crystal, symmetry, method, result, lab value
Li2NaBrCl2, Cmc2_1, r2SCAN meta-GGA, magnetic moment 0.0 μB/atom, -
AlTi2C MAX phase, P6_3/mmc, DFT (PBEsol), "mean linear thermal expansion at 300 K in the full quasi-harmonic approximation by PBEsol 7.0 10⁻⁶/K; share of the other modes' expansion at 300 K that stiffening modes cancel, by PBEsol 0.0 %", linear thermal expansion coefficient 8.2 10⁻⁶/K (ceramic)
SrPdH3, Pm-3m, r2SCAN meta-GGA, density 5.86 g/cm³; energy above competing phases -53 meV/atom; cohesive energy 3.16 eV/atom; states at Fermi level 0.13 per eV per atom, -
Cu3YSr2O6, P4/mmm, r2SCAN+rVV10, volume 13 Å³/atom, -
GaPtGe, Pnma, DFT (PBEsol), formation energy -0.5 eV/atom, -
In2(TeO3)3, Pnma, r2SCAN meta-GGA, volume 15 Å³/atom, -
Be2RhFe, Fm-3m, r2SCAN meta-GGA, density 7.21 g/cm³; states at Fermi level 0.52 per eV per atom, -
HfSeS, F-43m, r2SCAN+rVV10, density-of-states mass of the electrons 0.497 mₑ; electron mass in the lightest direction 0.33 mₑ; electron mass in the heaviest direction 0.332 mₑ; electrons' distance to the next band at their edge 0.00 eV; density-of-states mass of the holes 1.434 mₑ; hole mass in the lightest direction 0.71 mₑ, -
RhSbTe, P2_13, r2SCAN meta-GGA, magnetic moment 0.0 μB/atom, -
Os4RaSb12, Im-3, "PBEsol, at 300 K with vibrations", volume at 300 K with vibrations by PBEsol 24.28 Å³ per atom, -
AuGeSb2Se5, P2/m, HSE06 hybrid DFT, computed band gap 0.5 eV, -
NaNb4O6, P4/mmm, r2SCAN meta-GGA, share of sunlight that a flat surface absorbs 59 %; transmittance of daylight through a film 200 nm thick 0.0 %, -